First-principles data

* amorphous SiO$_2$ surface bearing 4.1 OH groups per nm², reaction Mo(MeCp)(CO)2(NO) → Mo(MeCp)(CO)(NO)* + CO (Mo(MeCp)(CO)2(NO) = dicarbonyl(methylcyclopentadienyl)(nitrosyl)molybdenum) at a full inhibitor layer of bis(dimethylamino)dimethylsilane (bound by SiMe2(NMe2)2 + H* → SiC4H12N* + C2H7N; 2.1 per nm²), A = 1.45 nm² per cell: r²SCAN+rVV10 (remark: not checked against measurements; one patch of a glass that a learned potential made; the slab has a lower form) ΔE, separated reactants → adsorbed products 1.41 eV